Computed values

crystal; case; method; average DOS within approximately ±0.4 eV of the Fermi level [states/eV per atom]
infinite-layer barium cuprate; neutral Ba vacancy (V_{Ba}), 32-site supercell; r²SCAN; 0.480